DFT results

With DFT (r2SCAN), we obtain for a neutral indium-on-antimony antisite (site 4 of 5) in AlIn5AsSb5 (Cm, monoclinic) (relative to the pure elements, supercell of 36 atoms) (remark: doubtful) a defect formation energy of 1.68 eV.

Calculations on a freestanding sheet of SnW4S10 (Cm, monoclinic) (1L) with HSE06+D3(BJ) yield a computed smallest valence-to-conduction band gap at the same k-point of 0.317 eV.

With SG4, we obtain for a (0 0 1)-oriented MoCs2O2S2 surface (C2/c, monoclinic) (4.4 Å thick film) a conduction band minimum below the vacuum level of 2.38 eV.

Calculations on InNiO3 (R3c) with hybrid DFT (HSE06) (remark: doubtful) yield a computed largest Eg near the Fermi energy of 0.523 eV and a computed HOMO-LUMO energy gap ΔEHL of 0.000 eV.

Calculations on VHf6Sb2 (P31m, trigonal) with r2SCAN+rVV10 yield a density of electronic states g(E) within roughly 0.4 eV on either side of the Fermi level of 0.719 states/eV per atom.

Calculations on the (100) surface of ZrNiSi (I4/mmm) (11.1 Å film) with BEEF-vdW yield a density of electronic states g(E) within roughly 0.2 eV on either side of the Fermi level of 0.791 states/eV per atom.

Experimentally, undoped CdGeAs2 (chalcopyrite, I-42d) has a band gap of 0.53 eV (298 K). Calculations on Se substituting for Ge in chalcopyrite CdGeAs2 (I-42d) (12.5% Se) with N12-SX yield a computed largest Eg near the Fermi energy of 0.305 eV and a computed HOMO-LUMO energy gap ΔEHL of 0.305 eV.

With optB88-vdW, we obtain for neutral carbon in an interstitial position in Al3Ni3PtCo (Pm, monoclinic) (24 atoms per supercell) a density of electronic states g(E) within roughly 0.4 eV on either side of the Fermi level of 0.528 states/eV per atom.